| Formula | System | Method | Remark | Binding energy (positive if bound) relative to interstitial H 7.0 Å into the 4H-SiC (Fermi level at the VBM of 4H-SiC) [eV] | Binding energy (positive if bound) relative to interstitial H 7.0 Å into the 4H-SiC (Fermi level at mid-gap of 4H-SiC) [eV] | Binding energy (positive if bound) relative to interstitial H 7.0 Å into the 4H-SiC (Fermi level at the CBM of 4H-SiC) [eV] |
|---|---|---|---|---|---|---|
| boron substituting for carbon with added hydrogen close to the interface of SiO2 with the (0001) and (000-1) faces of 4H-SiC | depth 1.3 Å in the 4H-SiC, SiO2 on Si-face (0001), interface 1 | HSE06 hybrid DFT | one site in one model; its depth differs with its charge; not checked against measurements | 1.68 | 2.27 | -0.42 |